Within r2SCAN+rVV10, a freestanding (112)-oriented tetragonal HfO<sub>2</sub> (P42/nmc) thin film with a thickness of 8 cation layers (planes indexed using lattice constants 3.6, 3.6, 5.2 Å, after adsorption of 3 NH<sub>3</sub> on each face of the 36 Å² cell) (remark: not checked against measurements; the film left that phase as it relaxed, and what it became depends on the search; some molecules are loosely bound and turn easily; sensitive to the arrangement of H; the k-mesh can miss a band edge) is found to have an average ionization potential of the two surfaces of 5.08 eV, an electron affinity averaged over both surfaces of 0.81 eV and a calculated bandgap energy (counting any surface states) of 4.26 eV.
an unsupported (111) nanosheet comprising 3 cationic layers of orthorhombic Pca21-Hf<sub>0.5</sub>Zr<sub>0.5</sub>O<sub>2</sub> (c-axis polarization, alternating hafnium and zirconium planes, H<sub>2</sub>O uptake of 4 per 45 Å² per side) was studied in HSE06 on r2SCAN+rVV10 geometries (remark: this method missed its lab check; some molecules are loosely bound and turn easily; sensitive to the arrangement of H; the k-mesh can miss a band edge), where its bulk-based ionization potential (IP) of the positive polar face equals 6.22 eV and its bulk-referenced IP on the negative side of the polarization equals 8.70 eV.
Within r2SCAN+rVV10, an unsupported (011) nanosheet comprising 6 cationic layers of orthorhombic Pca21-ZrO<sub>2</sub> (polarization along c, per 38 Å² cell: 3 H<sub>2</sub>O on each side, 1 H⁺ removed from the positive side and added to the negative side) (remark: not checked against measurements; sensitive to the arrangement of H; the k-mesh can miss a band edge) is found to have an ionization potential of the positively poled surface of 6.47 eV, an ionization potential (IP) of the negative polar face of 6.18 eV, a P+ surface electron affinity of 1.97 eV, an EA of the negatively polarized surface of 1.69 eV and a calculated bandgap energy (counting any surface states) of 4.50 eV.